Computed values

| Formula | Space group | System | Method | Remark | ΔE_f [eV] |
|---|---|---|---|---|---|
| SnGe5Te6 | Pm | neutral Te vacancy (site 1 of 4), 24-atom cell, from the pure elements | r²SCAN | - | 1.71 |
| Al7P3As4 | R3m | neutral P vacancy (site 1 of 3), 56-atom cell, from the pure elements | LDA | doubtful: it includes the strain energy of another functional's geometry | 4.15 |
| ScHf4In5 | P4/mmm | neutral Hf-on-In antisite (site 3 of 3), 40-atom cell, from the pure elements | r²SCAN | - | 0.43 |
| BaMo6Te8 | R-3 | neutral Mo vacancy, 30-atom cell, from the pure elements | PBEsol | - | 2.02 |
| SnSSe | R3m | neutral Se vacancy (site 1 of 2), 24-atom cell, from the pure elements | HSE06 | doubtful: it includes the strain energy of another functional's geometry | 1.22 |
| tetragonal Pt3TiCa2Si4 | No. 115 | neutral silicon-site vacancy (V(Si)) (site 2 of 3), supercell size: 40 atoms, reference: pure elements | AM05 | doubtful: it includes the strain energy of another functional's geometry | 1.76 |
| monoclinic ZnCdMg4Se6 | No. 10 | neutral magnesium-site vacancy (V(Mg)) (site 1 of 2), supercell size: 24 atoms, reference: pure elements | r2SCAN+SOC | doubtful: it includes the strain energy of another functional's geometry | 4.26 |
| tetragonal NiTi2 | No. 140 | neutral nickel-on-titanium antisite (Ni(Ti)), 24-atom supercell, Ni-rich conditions | r²SCAN | - | -0.65 |
| tetragonal Ru2MoSi | No. 123 | neutral molybdenum-on-silicon antisite (Mo(Si)), supercell size: 32 atoms, reference: pure elements | PET-OMat-S (machine-learned potential) | - | 1.98 |
| Ga8NAs7 | R3 | neutral Ga vacancy (site 3 of 4), 32-atom cell, from the pure elements | HSE06 | doubtful: it includes the strain energy of another functional's geometry | 2.41 |
| orthorhombic CuUCsSe3 | No. 63 | neutral copper-on-uranium antisite (Cu(U)), supercell size: 36 atoms, reference: pure elements | r²SCAN | doubtful: it includes the strain energy of another functional's geometry | 5.12 |
| orthorhombic Mo5W7 | No. 65 | neutral molybdenum-on-tungsten antisite (Mo(W)) (site 2 of 3), 24-atom supercell, Mo-rich conditions | PBEsol | - | -0.01 |
| monoclinic Al4In4P5Sb3 | No. 6 | neutral phosphorus-on-antimony antisite (P(Sb)) (next to 1 Al and 3 In), supercell size: 64 atoms, reference: pure elements | r²SCAN | - | -0.66 |
| tetragonal La4CaTe5 | No. 87 | neutral nitrogen interstitial (N(i)), supercell size: 30 atoms, reference: pure elements | r2SCAN+D3(BJ)-ATM | - | -1.85 |
| orthorhombic AlAu3Ba4 | No. 25 | neutral aluminum-site vacancy (V(Al)), supercell size: 32 atoms, reference: pure elements | MACE-MPA-0 (machine-learned potential) | - | 0.03 |
| monoclinic Mo3Ti5C2N2 | No. 5 | neutral molybdenum-site vacancy (V(Mo)) (next to 1 C and 2 N), supercell size: 36 atoms, reference: pure elements | r²SCAN | - | 2.58 |